Pt2Nb2MoWS12 in C2 by PBEsol+DMFT → calculated band gap 0.0 eV
lithium magnesium iodide Li2MgI4 in Cmmm by DFT-HSE06 → calculated band gap 4.4 eV
Cr3Ni2 in P4/mmm by DFT-r2SCAN (remark: doubtful) → calculated band gap 0.0 eV
SnGe3Te4 in R-3m by HSE12 → calculated band gap 0.4 eV
barium silver copper arsenide BaAgCuAs2 in P4/nmm by r2SCAN+rVV10+SOC → calculated band gap 0.0 eV
In2CuSbSe2 in I-4m2, in the CuIn2AsSe2 lattice by DFT-HSE06 → calculated band gap 0.4 eV
Ag-Cu-Ru compound AgCu2Ru5 in Cm by DFT-PBEsol → calculated band gap 0.0 eV
Ti3InO in Cmcm, at 3 GPa by PBEsol+DMFT → calculated band gap 0.0 eV
magnesium cadmium telluride MgCdTe2 in Pmc2_1 by MN15 → calculated band gap 3.2 eV
Pd-Ni-Sn compound PdNiSn2 in P2_1/m, pressure: 6 GPa by DFT-HSE06 → calculated band gap 0.0 eV
Hf-Cu-Sn compound HfCuSn in P6_3mc by DFT-PBEsol → calculated band gap 0.0 eV
Al3Mn3SiGe2 in Aem2 by DFT-r2SCAN → calculated band gap 0.7 eV
Pd-Pb compound Pd7Pb in Fm-3m by DFT-HSE06 → calculated band gap 0.0 eV
C25H20BrNO3 in P1 by PBEsol+D3(BJ) → calculated band gap 3.0 eV
Bi3S3O2 in I4/mmm by r2SCAN+D3(BJ) → calculated band gap 0.5 eV
CsGeS3 in P-1 by PBE0 → calculated band gap 3.3 eV
C6H4S4 in P-1, at 1 GPa by DD-r2SCANH → calculated band gap 3.3 eV
CuSbTe2 in Amm2 by DFT (LDA) → calculated band gap 0.0 eV
CsCuSe in P63/mmc by DFT-r2SCAN → calculated band gap 0.7 eV
Li8ZrSnO8 in Amm2 by DFT-r2SCAN → calculated band gap 3.9 eV
magnesium cadmium oxide MgCd3O4 in Pmmm, biaxially strained by +1.5% in the (001) plane by DFT-HSE06 → calculated band gap 1.3 eV
hafnium cobalt germanide HfCoGe2 in P4/nmm by HSEsol → calculated band gap 0.0 eV
TaVB4 in Pmma by AM05 → calculated band gap 0.0 eV
Fe-Mn-Pd compound FeMn6Pd in Pmm2 by PBEsol+DMFT → calculated band gap 0.0 eV